Calculated properties

HSE06-D3(BJ)//r2SCAN+rVV10 run on amorphous Si3N4 with 4.3 NH2 and 4.3 NH per nm², etch step (*N)3Si(NH2) + HF(g) + HF(g) → (*N)3SiF + HF(g) + NH3(g) (HF replacing NH2, with a second HF as the proton's relay), at a site where one Si atom starts bonded to N at 1.73, N at 1.73, N at 1.79, N at 1.79 Å, 1.16 nm² cell (remark: r2SCAN+rVV10 missed its lab check on barriers; a higher saddle may lie on the way; its edge-sharing tetrahedra may be unusually reactive; one patch of a glass that a learned potential made; one site of one small amorphous model; the saddle covers only a later part of the step; the surface is metastable, as it has a lower form) finished: activation barrier (from the adsorbed state) = 0.81 eV, transition-state energy (relative to the separated reactants) = -0.95 eV, overall barrier (largest rise from any state to a later one, desorption included) = 0.94 eV
HSE06 on r2SCAN geometries run on amorphous In-Ga-Zn oxide (In:Ga:Zn = 2:1:2), O atom (bonded to 2 In, 1 Ga and 1 Zn; 3.91 Å from the defect) at interstitial H (charge -1; as H on metal; nearest metals Zn at 1.7 Å, Zn at 1.7 Å, In at 3.2 Å, In at 3.2 Å and Zn at 3.5 Å) (remark: such values missed their lab check; a learned potential made the glass; usually not the lowest form at this charge) finished: quadrupole coupling C_Q of ¹⁷O = -3.83 MHz
PBEsol on HSE06 geometries run on hafnia in No. 29, Mg–Si complex (Mg(Hf)–Si(Hf)), charge -1, spin 1/2, about C1 symmetry, nucleus: Si with 6 O at 1.75 to 1.89 Å, part of the defect, 1.75 Å from the atom with the most spin (remark: this charge is never the stable one; the electron may be partly the host's own; the isotropic part lacks core polarization) finished: isotropic ²⁹Si hyperfine coupling a = 28.4 MHz, axial ²⁹Si hyperfine coupling b (A∥ = a + 2b) = -0.71 MHz
LAK on r2SCAN geometries run on a-In-Ga-O (cation ratio In:Ga = 1:2), Ga atom (bonded to 5 O; 3.77 Å from the defect) at an O vacancy holding one H (charge -1; as H on metal; the missing O was bonded to 3 In and 1 Ga; nearest metals Ga at 1.8 Å, In at 2.2 Å, In at 2.4 Å, In at 2.7 Å and Ga at 2.8 Å) (remark: such values missed their lab check; a learned potential made the glass; metals trap two of the electrons, and in HSE06 such forms are almost never as stable as charge +1; includes a lasting rearrangement of the glass) finished: quadrupole coupling C_Q of ⁷¹Ga = -9.9 MHz
r2SCAN+rVV10//rev-vdW-DF2 run on reaction Ir(C2H4)2(Cp)* → Ir(C2H4)(Cp)* + C2H4* on Ir(211) precovered with 5.5 H per nm², periodic surface cell of 1.82 square nanometres (remark: the same calculation in rev-vdW-DF2 missed its lab check on clean surfaces' barriers; the clean surface was searched harder than the layer; the clean surface's value is doubtful) finished: energy of the transition state less that on the clean surface, both relative to the gas = 1.96 eV
LAK on r2SCAN geometries run on a-In–Ga–Zn–O with cation ratio In:Ga:Zn = 1:4:1, Ga atom (bonded to 4 O; to 5 O without the defect; 2.39 Å from the defect) at an O vacancy holding one H (charge +1; as H on metal; the missing O was bonded to 3 Ga and 1 Zn; nearest metals Ga at 1.8 Å, Ga at 2.0 Å, Ga at 2.4 Å, Zn at 2.6 Å and Ga at 3.6 Å) (remark: such values missed their lab check; a learned potential made the glass) finished: quadrupole coupling C_Q of ⁷¹Ga = 12.4 MHz
r²SCAN run on a-Ga-Zn-O (cation ratio Ga:Zn = 1:5), Zn atom (bonded to 4 O; 3.51 Å from the defect) at an O vacancy (charge +2; the missing O was bonded to 4 Zn; nearest metals Zn at 2.1 Å, Zn at 2.6 Å, Zn at 2.7 Å, Zn at 2.8 Å and Zn at 3.4 Å) (remark: such values missed their lab check; a learned potential made the glass) finished: quadrupole coupling C_Q of ⁶⁷Zn = 12.1 MHz, field-gradient asymmetry η = 0.77
HISS run on beta-gallium(III) oxide, C–vacancy complex (C(O)–V(O)), on O bonded to 4 Ga at 2.01 Å on average and O bonded to 3 Ga at 1.87 Å on average, magnetization 0 μB per cell at charge +2 and 1 μB per cell at charge +1, not the lowest-energy form at charge +1 (remark: one charge is never the lowest (negative U); one vibration describes it poorly; such values missed their lab check) finished: Huang Rhys factor (charge +2, from the geometry of charge +1) = 66, effective phonon energy (charge +2, along the +2/+1 configuration coordinate) = 35 meV, effective phonon energy (charge +1, along the +2/+1 configuration coordinate) = 23 meV
r2SCAN ΔSCF run on α-quartz germania in No. 152, Hf–vacancy complex (Hf(Ge)–V(Ge)), charge 0, atom: Hf with 5 O at 1.94 to 2.74 Å, part of the defect (remark: such values missed their lab check, which had only other elements; the frozen core may make Hf's shifts 10 to 20% too large) finished: core-level Hf 4f binding-energy shift (relative to Hf on Ge's site at charge 0) = 0.39 eV, initial-state part of the Hf 4f shift (relative to Hf on Ge's site at charge 0) = 0.51 eV, final-state (screening) part of the Hf 4f shift (relative to Hf on Ge's site at charge 0) = -0.12 eV
HSE06 run on substitutional B on the C site with added H near the SiO2/4H-SiC{0001} interface, 1.3 Å into the 4H-SiC from its (0001) silicon-face interface with SiO2 (interface 1) (remark: one site in one model; includes a wider rearrangement of the stack; its depth differs with its charge; not checked against measurements) finished: binding energy (positive if bound) relative to a free H atom (charge +1 before and after) = 4.19 eV
rev-vdW-DF2//r2SCAN+rVV10 run on H-terminated Ge(100)-(2×1) with one H per dimer atom, reaction Ge-H* + Zr(NMe2)4 → Ge-NMe2* + ZrH(NMe2)3 (ligand's swap with surface hydrogen), 1.28 nm² simulation cell (remark: not checked against measurements) finished: activation barrier (from the adsorbed state) = 0.63 eV, transition-state energy (relative to the separated reactants) = 0.02 eV, reverse barrier (from the adsorbed products) = 0.23 eV, overall barrier (largest rise from any state to a later one, desorption included) = 1.40 eV
B2GP-PLYP-D3(BJ)//ωB97X-D3(BJ) run on gaseous ScH(iPr)2, name: hydridodiisopropylscandium (remark: not checked against measurements) finished: vertical ionization energy = 7.60 eV, adiabatic ionization energy = 6.96 eV, adiabatic electron affinity (the anion is rearranged) = 0.44 eV, anion vertical detachment energy (the anion is rearranged) = 0.81 eV
ωB97X-D3(BJ) run on gas-phase IrCl(CO)3 + CH3 → Ir(CO)3 + CH3Cl abstraction transition state, on the doublet surface finished: Ir-Cl distance (breaking bond) = 2.53 Å, Ir-Cl Mayer bond order (breaking bond) = 0.46, C-Cl distance (forming bond) = 2.10 Å, C-Cl Mayer bond order (forming bond) = 0.50
HSE06 run on hexagonal gallium nitride, In–Li complex (In(Ga)–Li(Ga)), charge 0, spin 1, about C1 symmetry, nucleus: Ga with 4 N at 1.92 to 1.95 Å, 1.95 Å from the atom with the most spin finished: quadrupole coupling eQVzz/h of ⁶⁹Ga = 13.5 MHz, field-gradient asymmetry η = 0.55, net spin on the atom (in its Voronoi cell) = -0.005 electrons, net s spin on the atom (in its PAW sphere) = -0.006 electrons, net p spin on the atom (in its PAW sphere) = -0.010 electrons, net d spin on the atom (in its PAW sphere) = 0.010 electrons
PBEsol on rescaled r2SCAN geometries run on silica in No. 92, cleavage on the (001) plane, α-cristobalite structure, cut between atomic planes 0.79 Å apart, with O outermost on both sides (remark: not checked against measurements; may depend on the slab's thickness; the slab may have begun to change phase, so it may depend on the thickness) finished: relaxed work of separation (both faces together, in the 1×1 cell) = 4.08 J/m²
HSE06 on r2SCAN geometries run on GaAlAs2 (P-4m2) with C on 6.25% of the As sites (1.4×10²¹ cm⁻³), ordered alloy, periodic array of neutral dopants, at the undoped r2SCAN lattice, no spin-orbit coupling (remark: not checked against measurements) finished: shift of the valence band edge on doping (aligned at the host's cores) = 0.119 eV, spectral weight kept by the valence band edge = 96 %, share of the valence band edge on C = 3.2 %, shift of the conduction band edge on doping (aligned at the host's cores) = 0.025 eV, spectral weight kept by the conduction band edge = 96 %, share of the conduction band edge on C = 1.9 %